LAK on r2SCAN geometries predicts that an O atom (bonded to 2 In and 2 Ga at 1.89 to 2.52 Å) in amorphous In-Ga-Zn-O (In:Ga:Zn = 2:3:1) (pristine structure from quench run 8) (remark: such values missed their lab check; a learned potential made the glass) has a quadrupole coupling C_Q of ¹⁷O of 3.35 MHz. ωB97M-V/SMD//B3LYP-D4 with 12 explicit outer waters and a learned potential's vibrations gives the aqueous conversion of [Bi(C2H8N2)2(H2O)4]³⁺ (dodecahedral, singlet, ligand bound by 4 amine N) to [Bi(C2H8N2)2(H2O)2]³⁺ (octahedral, singlet, ligand bound by 4 amine N) (balanced by liquid water; ligand, in any protonation state: ethylenediamine) (remark: not checked against measurements; unsure by about 10 kJ/mol) a standard Gibbs energy change at 25 °C of 10.0 kJ/mol. r2SCAN on r2SCAN+rVV10 geometries gives the adsorbed product of the step O-Hf(C5H5)(NMe2)2* + H2O → O-Hf(C5H5)(NMe2)(OH)* + HNMe2 (earlier: HfCp(NMe2)3 binds at O-H and loses NMe2 as HNMe2) on amorphous Ta₂O₅ surface with OH at an areal density of 4.7 nm⁻² (θ = 0.79 nm⁻²) (remark: one small patch, and a learned potential made the glass; the surface is metastable, as it has a lower form; the product may have lower forms) a shift of the vacuum level by the adsorbate (relative to the adsorbate-free surface) of -0.19 eV. r2SCAN ΔSCF on r2SCAN+rVV10 geometries predicts that an F atom (in CHF; bonded to C) of reacted CHF3 (split into CHF (on N) and 2 × F (on Si)) on bare β-Si3N4(0001) (coverage 0.67 per nm²) (remark: not checked against measurements; the surface is metastable, as it has a lower form; other products may be lower) has an initial-state part of the F 1s shift (relative to F bonded to C in gaseous CHF3) of 1.51 eV. one-shot HSE06 on r2SCAN+rVV10 orbitals and geometries gives a free-standing (100) film of 8 cation layers cut from tetragonal (P42/nmc) ZrO2 (indexed on a 3.6 × 3.6 × 5.2 Å cell, with 3 × (O added as a peroxide) on each face per 37 Å² cell) (remark: this method missed its lab check; it may have no barrier to the lower form; only metastable; the k-mesh can miss a band edge) an ionisation energy (from the bulk band edge, face with the higher vacuum level) of 9.66 eV and an ionisation energy (from the bulk band edge, face with the lower vacuum level) of 9.26 eV. HSE06 on r2SCAN+rVV10 geometries gives polar orthorhombic (Pca21) Hf0.5Zr0.5O2 with Ca on 6.25% of the cation sites and compensating vacancies on 3.12% of the O sites ((001) film at 0% biaxial strain, one quasi-random Hf15Zr15Ca2O62 cell, uniform polarization reversal with oxygen crossing the cation planes, through Pbcm) (remark: not checked against measurements) a switching barrier of 168.3 meV per formula unit. HSE06 ΔSCF on r2SCAN+rVV10 geometries predicts that a C atom (in C9H21O3Ti; bonded to 3 H and C; one of 6 alike) of the adsorbed product of the step Ti(OiPr)4 → Ti(OiPr)3* + OiPr* on bare anatase TiO2(101) (coverage 0.86 per nm²) (remark: not checked against measurements; the product may have lower forms) has a core-level C 1s binding-energy shift (relative to C bonded to 3 H and C in gaseous Ti(OiPr)4) of 0.18 eV. HSE06 gives an O dangling bond (backed by one Si) near the interface of SiO2 on Si0.5Ge0.5(001) strained to Si (5.3 Å into the amorphous SiO2 from interface 1, total charge 0, reaction: O-H + H′2 → O-H′ + HH′) (remark: one path at one site in one model; this method missed its lab check) an energy of the transition state relative to the neutral passivated site alone and H2 in the gas of 2.97 eV. r2SCAN gives an O atom (bonded to 1 In, 1 Ga and 1 Zn; 3.32 Å from the defect) at an O vacancy with one H 2.5 Å away (charge -1; as H on metal; the missing O was bonded to 2 In and 2 Zn; the metals nearest to the vacant site are In at 1.7 Å, Zn at 1.8 Å, In at 2.1 Å, Zn at 2.3 Å and Ga at 3.4 Å) in amorphous InGaZnO4 of low density (5.24 g/cm³) (remark: not checked against measurements; a learned potential made the glass; it may ionize in a larger cell; metals trap two of the electrons, and in HSE06 such forms are almost never as stable as charge +1; without the cell's charged background, about 0.2 eV higher per unit of positive charge; with the core hole its sign may differ) an initial-state O 1s binding-energy shift (relative to its element's mean in the defect-free film) of -0.68 eV and an initial-state O 1s binding-energy shift (relative to the same atom without the defect) of -0.17 eV. ωB97M-V//ωB97X-D3(BJ) gives the gas-phase abstraction HfCl4 + GeH3 → HfCl3 + GeH3Cl a Eckart tunneling factor at the highest transition state (100 °C) of 1, a Eckart tunneling factor at the highest transition state (200 °C) of 1, a Eckart tunneling factor at the highest transition state (300 °C) of 1 and a Eckart tunneling factor at the highest transition state (400 °C) of 1. HSE06 predicts that interstitial H near the interface of pseudomorphic Ge on Si(001) (bonded to 2 Si (charge +1) or 1 Si (charge -1), 6.8 Å into Si from interface 1) (remark: one site in one model; one charge is only metastable; this method missed its lab check; includes rebonding) has a mass-weighted displacement ΔQ between the charge states (0/-1) of 5.2 amu^½ Å. BEEF-vdW on rev-vdW-DF2 geometries gives an ordered monolayer of the thiol C8H18S (R-SH → RS* + ½ H2, R = octyl) on bare WC(0001), ending in W (2-molecule cell, 5.47 molecules/nm²) (remark: not checked against measurements) a reaction energy per molecule (from the uncoated surface and the gas, negative if favourable) of -2.12 eV and a work function of the uncoated surface of 5.09 eV. r2SCAN predicts that Cu on the W site at the coincidence interface between tetragonal WSi₂(110) and Ta-terminated TaN(0001) in the WC structure (areal solute density 1/0.71 nm⁻², commensurate 4:9 surface cells, θ = 0.2°, ε(TaN) = 3.1%, 2.3%) (remark: not checked against measurements; an idealized interface, with no sites tried inside the TaN; the host has moments that may be an artifact; the conductor would break within itself first) has a free-surface segregation energy from a substitutional site in bulk WSi2 (negative if bound) (solute on the WSi2 fracture surface) of -3.19 eV. HSE06 gives the Al–F complex (AlGe–FO) in hexagonal GeO₂ (charge +1, spin 1/2, about C1 symmetry, nucleus: Al with 3 O at 1.68 to 1.82 Å and 1 F at 1.77 Å, part of the defect, 1.82 Å from the atom with the most spin) (remark: HSE06, which gave the structure, may spread the hole too far) a quadrupole coupling eQVzz/h of ²⁷Al of -18.7 MHz, a field-gradient asymmetry η of 0.40, a net spin on the atom (in its Voronoi cell) of -0.013 electrons, a net s spin on the atom (in its PAW sphere) of -0.004 electrons, a net p spin on the atom (in its PAW sphere) of -0.008 electrons and a net d spin on the atom (in its PAW sphere) of -0.003 electrons. ωB97M-V with measured sublimation enthalpies and rev-vdW-DF2's formation energy of the solid gives the reaction Ti(CH3)2Cp2(g) + 6 SiH2I2(g) → TiSi2(s) + 6 C2H4(g) + 4 SiI2(g) + 4 HI(g) (remark: this method missed its lab check) a reaction enthalpy at 298 K of 8.43 eV. harmonic transition-state theory on RPBE//rev-vdW-DF2 gives the reaction Ru(dmbd)(CO)2* → Ru(dmbd)(CO)* + CO* on Ru(10-15) (dmbd: 2,3-dimethylbutadiene) (remark: a bond is so stretched that an adsorbate may be little more than its pieces; the path may not begin at the reactant's pose; no saddle, as the path falls straight to the products) a log10 of the forward rate constant in s⁻¹ (200 °C) of 11.8, a log10 of the forward rate constant in s⁻¹ (300 °C) of 11.9 and a log10 of the forward rate constant in s⁻¹ (400 °C) of 12.0.